{"compound": "ZrO2:Lu (Pca2₁, 6.25% cation-site substitution, 1.56% of O sites vacant for charge balance)", "system": "(001) film, 0% biaxial strain, one Zr30Lu2O63 SQS, lowest-barrier unconstrained switching path found, 32 f.u.", "method": "PBEsol", "remark": "not checked against measurements", "polarisation switching barrier [meV per formula unit]": 28.5}
{"compound": "Hf0.5Zr0.5O2 in space group Pca2₁ (No. 29)", "system": "(011) film, +2% biaxial strain, Hf16Zr16O64 SQS cell, homogeneous polarization switching via the tetragonal phase", "method": "LDA", "remark": "not checked against measurements; the tetragonal structure is distorted", "polarisation switching barrier [meV per formula unit]": 64.6, "P_sp (half the switching charge along c) [μC/cm²]": 52.1}
{"compound": "polar orthorhombic ZrO2 (space group Pca2_1) with 6.25% of the cations replaced by Sr and 12.5% by Nb", "system": "zero stress, single Zr26Nb4Sr2O64 SQS, homogeneous polarization switching via Pbcm, O ions crossing the cation planes", "method": "r2SCAN", "remark": "not checked against measurements", "polarisation switching barrier [meV per formula unit]": 126.7, "energy offset of the reversed-polarization state from the starting state, without dopant migration [meV per formula unit]": 2.9, "P_sp (half the switching charge along c) [μC/cm²]": 74.6}
{"compound": "polar orthorhombic (Pca21) ZrO2 with In on 6.25% of the cation sites and compensating vacancies on 1.56% of the O sites", "system": "(001) film at 0% biaxial strain, one quasi-random Zr30In2O63 cell, lowest unconstrained path found for polarization reversal in 32 formula units", "method": "LDA", "remark": "not checked against measurements; its saddle is one of uniform reversal", "polarisation switching barrier [meV per formula unit]": 27.4}
{"compound": "ZrO2:Pr (Pca2₁, 6.25% cation-site substitution, 1.56% of O sites vacant for charge balance)", "system": "cell relaxed to zero stress, single Zr30Pr2O63 SQS, lowest-energy polarization inversion path found with no imposed uniformity, 32 f.u.", "method": "r2SCAN", "remark": "not checked against measurements", "polarisation switching barrier [meV per formula unit]": 28.1}
{"compound": "HfO2:La (Pca2₁, 6.25% cation-site substitution, 1.56% of O sites vacant for charge balance)", "system": "(111) film, -3% biaxial strain, one Hf30La2O63 SQS, lowest-barrier unconstrained switching path found, 32 f.u.", "method": "PBEsol", "remark": "not checked against measurements", "polarisation switching barrier [meV per formula unit]": 22.2}
{"compound": "wz-AlN containing Mg and Hf at overall cation-site fractions of 12.5% and 12.5%, with the dopants filling consecutive (0001) cation layers in turn", "system": "unstressed, Al36Mg6Hf6N48 simulation cell, polarization switching of 48 f.u. along the lowest unconstrained path identified", "method": "LDA", "remark": "not checked against measurements", "polarisation switching barrier [meV per formula unit]": 83.0}
{"compound": "wurtzite Al0.75Sc0.25N alloyed with Mg and Zr at 2.08% and 2.08% of the cation sites, respectively", "system": "σ = 0, Al34Sc12ZrMgN48 SQS (one configuration), homogeneous P reversal, wurtzite → h-BN-like → inverted wurtzite", "method": "HSE06 on r²SCAN+rVV10 geometries", "remark": "not checked against measurements", "polarisation switching barrier [meV per formula unit]": 105.7}
{"compound": "wurtzite Zn0.67Mg0.33O with Al on 4.17% of the cation sites and compensating vacancies on 2.08% of the cation sites", "system": "stress-free, one quasi-random Zn29Mg16Al2O48 cell, lowest unconstrained path found for polarization reversal in 48 formula units", "method": "PBEsol", "remark": "not checked against measurements", "polarisation switching barrier [meV per formula unit]": 41.1}
{"compound": "polar orthorhombic HfO2 (space group Pca2_1) with 12.5% of the cations replaced by Y and 6.25% by Mo", "system": "zero stress, single Hf26Y4Mo2O64 SQS, homogeneous polarization switching via Pbcm, O ions crossing the cation planes", "method": "PBEsol", "remark": "not checked against measurements", "polarisation switching barrier [meV per formula unit]": 180.2, "energy offset of the reversed-polarization state from the starting state, without dopant migration [meV per formula unit]": 2.7, "P_sp (half the switching charge along c) [μC/cm²]": 71.4}
{"compound": "wurtzite GaN alloyed with Be and Ge at 8.33% and 8.33% of the cation sites, respectively", "system": "cell relaxed to zero stress, single Ga40Be4Ge4N48 SQS, lowest-energy polarization inversion path found with no imposed uniformity, 48 f.u.", "method": "LDA", "remark": "not checked against measurements", "polarisation switching barrier [meV per formula unit]": 111.7}
{"compound": "wurtzite AlN alloyed with Ca and Ti at 8.33% and 8.33% of the cation sites, respectively", "system": "(0001) film, +3% biaxial strain, one Al40Ca4Ti4N48 SQS, lowest-barrier unconstrained switching path found, 48 f.u.", "method": "PBEsol", "remark": "not checked against measurements", "polarisation switching barrier [meV per formula unit]": 57.5}
{"compound": "Hf0.5Zr0.5O2:Er (Pca2₁, 6.25% cation-site substitution, 1.56% of O sites vacant for charge balance)", "system": "(111) thin film, in-plane biaxial strain +2%, one Hf15Zr15Er2O63 quasirandom supercell, homogeneous ferroelectric switching along the polar/spacer layer-exchange path", "method": "PBEsol", "remark": "not checked against measurements", "polarisation switching barrier [meV per formula unit]": 26.7, "energy offset of the reversed-polarization state from the starting state, without dopant migration [meV per formula unit]": 8.2, "P_sp (half the switching charge along c) [μC/cm²]": 43.5}
{"compound": "cation–anion codoped Pca2₁ ZrO2 (V on 6.25% of cation sites, N on 3.12% of anion sites)", "system": "zero external stress, one special quasi-random Zr30V2O62N2 cell, domain-wall-free switching with interchange of the spacer and polar layers", "method": "LDA", "remark": "not checked against measurements", "polarisation switching barrier [meV per formula unit]": 30.1, "energy offset of the reversed-polarization state from the starting state, without dopant migration [meV per formula unit]": 15.8, "P_sp (half the switching charge along c) [μC/cm²]": 50.6}
{"compound": "ZrO2:La (Pca2₁, 6.25% cation-site substitution, 1.56% of O sites vacant for charge balance)", "system": "(111) film, -1% biaxial strain, Zr30La2O63 SQS cell, homogeneous polarization switching via the tetragonal phase", "method": "PBEsol", "remark": "not checked against measurements", "polarisation switching barrier [meV per formula unit]": 44.9, "energy offset of the reversed-polarization state from the starting state, without dopant migration [meV per formula unit]": 38.6, "P_sp (half the switching charge along c) [μC/cm²]": 46.5}
{"compound": "Be-doped wurtzite ZnO with Be on 25% of cation sites", "system": "(0001) film, +2% biaxial strain, Zn36Be12O48 SQS cell, homogeneous polarization switching via the h-BN-like structure", "method": "LDA", "remark": "not checked against measurements", "polarisation switching barrier [meV per formula unit]": 198.2, "energy offset of the reversed-polarization state from the starting state, without dopant migration [meV per formula unit]": -2.4, "P_sp (half the switching charge along c) [μC/cm²]": 87.2}